{"compound": "amorphous form of InGaZnO4", "system": "O atom (neighbours Zn at 2.09 Å (which has 4 O), In at 2.10 Å (4 O), In at 2.29 Å (6 O), In at 2.34 Å (6 O); H at 2.17 Å; 2.17 Å from the defect) at interstitial H (charge 0; as H on metal; nearest metals Zn at 1.7 Å, In at 2.1 Å, In at 2.7 Å, In at 3.1 Å and Ga at 3.3 Å)", "method": "r2SCAN", "remark": "a learned potential made the glass; the structure isn't a minimum in HSE06; this form is never the stable one in HSE06", "isotropic component of the ¹⁷O hyperfine tensor [MHz]": -58.0, "principal ¹⁷O hyperfine coupling constant of smallest magnitude [MHz]": -26.0, "principal ¹⁷O HFCC (middle in magnitude) [MHz]": -27.0, "¹⁷O HFC tensor principal value of greatest magnitude [MHz]": -120}